Computed values

## [Ti(C2H4NO2)(OH)3(H2O)] species in an aqueous medium, distorted octahedral, singlet, ligand bound by 1 O on N and 1 carbonyl O, protonated at amide N; ligand, in any protonation state: acetohydroxamate
ωB97M-V/SMD//B3LYP-D4 with no outer waters results
HOMO energy: -9.193 eV
LUMO energy (may be a diffuse state): 0.700 eV
continuum solvation energy: -141.4 kJ/mol
dipole moment: 14.35 D

## SiH3OCH3(ads) → SiH2OCH3(ads) + H(ads) on Si-terminated TaSi2(10-12)
optB88-vdW//rev-vdW-DF2 results
remark: the same calculation in rev-vdW-DF2 missed its lab check
activation barrier from the adsorbed reactant: 0.20 eV
energy of the transition state relative to the gas-phase reactant: -0.90 eV

## Ru(CH2CHCH)(a) → Ru(a) + CH2CHCH(a) on the (0001) face of ruthenium
optB88-vdW//rev-vdW-DF2 results
remark: this method puts whole depositions too far uphill
reaction energy (each species adsorbed separately): -0.10 eV

## wurtzite-structure AlN with 12.5% cation-site occupancy by silicon and 4.17% charge-compensating metal-site vacancies, zero external stress, random alloy modelled by one Al40Si6N48 SQS
r2SCAN+rVV10 results
effective coordination number of Al: 4.0
mean bond length of Al: 1.883 Å
effective coordination number of Si: 3.8
mean bond length of Si: 1.756 Å
effective coordination number of N: 3.8
mean bond length of N: 1.862 Å

## CH3O adsorbate layer on the mixed Mo–Si termination of tetragonal MoSi2(110), surface cell area 1.25 nm²
rev-vdW-DF2 results
remark: not checked against measurements; the surface itself rearranges; may be far too high, as forms that rebuild the surface were set aside
mean formation energy per adsorbate (12.0 per nm², against CH4(g), H2O(g) and H2(g)): 0.97 eV

## V3GeN in Cmcm, r2SCAN structure, axes a < c < b
LAK results
remark: a lower, magnetic state may exist
ballistic conductance per area (across the (111) plane): 0.625 ×10¹⁵ S/m²

## free-standing GeO2 in the rutile structure (P42/mnm, (101) slab, thickness = 6 cation layers), 2×1 surface unit cell, area 46 Å², H2O adsorbed on both sides, 2 on each
PBEsol on r2SCAN+rVV10 geometries results
remark: not checked against measurements; sensitive to the arrangement of H
magnitude of the difference between its faces' vacuum levels: 0.00 eV

## monoclinic ZrO2, interstitial O, charge state 0, 3-fold coordinated O site, C1 symmetry
PBEsol at r2SCAN's lattice results
bond length O-O (at the defect): 1.467 Å